Computed values

CaGaGe [P63/mmc]
functional: r2SCAN
transition temperature Tc calculated with μ* set to 0.10: 4.6 K
transition temperature Tc calculated with μ* set to 0.16: 2.8 K

Y4Ru3Zn [P4/mmm]
functional: r2SCAN
transition temperature Tc calculated with μ* set to 0.10: 0.00 K
transition temperature Tc calculated with μ* set to 0.16: 0.00 K

ordered Ba0.5Sr0.5GaSi [P-3m1]
functional: r2SCAN
transition temperature Tc calculated with μ* set to 0.10: 8.6 K
transition temperature Tc calculated with μ* set to 0.16: 6.7 K

CuInSn [F-43m]
functional: PBEsol + SOC
transition temperature Tc calculated with μ* set to 0.10: 0.41 K
transition temperature Tc calculated with μ* set to 0.16: 0.00 K

Y3Ru4Si12 [Cmce]
functional: PBEsol
transition temperature Tc calculated with μ* set to 0.10: 2.7 K
transition temperature Tc calculated with μ* set to 0.16: 0.75 K

Hf3Cu4Ge2 [P-62m]
functional: PBEsol + SOC
transition temperature Tc calculated with μ* set to 0.10: 0.00 K
transition temperature Tc calculated with μ* set to 0.16: 0.00 K

YPt5Al2 [I4/mmm]
functional: PBEsol + SOC
transition temperature Tc calculated with μ* set to 0.10: 0.00 K
transition temperature Tc calculated with μ* set to 0.16: 0.00 K

Y4ZnTe3 [Cmmm]
functional: r2SCAN
transition temperature Tc calculated with μ* set to 0.10: 0.00 K
transition temperature Tc calculated with μ* set to 0.16: 0.00 K

Hf3Ge2 [P4/mbm]
functional: PBEsol + SOC
transition temperature Tc calculated with μ* set to 0.10: 0.56 K
transition temperature Tc calculated with μ* set to 0.16: 0.00 K

Ir2HfAl [I4/mmm]
functional: r2SCAN
transition temperature Tc calculated with μ* set to 0.10: 0.00 K
transition temperature Tc calculated with μ* set to 0.16: 0.00 K

CaIrSi3 [I4mm]
functional: PBEsol + SOC
transition temperature Tc calculated with μ* set to 0.10: 3.6 K
transition temperature Tc calculated with μ* set to 0.16: 1.3 K

TiTa3C4 [Pm-3m]
functional: r2SCAN
transition temperature Tc calculated with μ* set to 0.10: 7.4 K
transition temperature Tc calculated with μ* set to 0.16: 3.5 K

ScAg3 [Pmmn]
functional: r2SCAN
transition temperature Tc calculated with μ* set to 0.10: 0.00 K
transition temperature Tc calculated with μ* set to 0.16: 0.00 K

Sc4Ir7Si6 [Im-3m]
functional: PBEsol + SOC
transition temperature Tc calculated with μ* set to 0.10: 0.19 K
transition temperature Tc calculated with μ* set to 0.16: 0.00 K

NiPdSi [P-62m]
functional: r2SCAN
transition temperature Tc calculated with μ* set to 0.10: 0.00 K
transition temperature Tc calculated with μ* set to 0.16: 0.00 K

TiZnGaAl [Pmmm]
functional: r2SCAN
transition temperature Tc calculated with μ* set to 0.10: 0.00 K
transition temperature Tc calculated with μ* set to 0.16: 0.00 K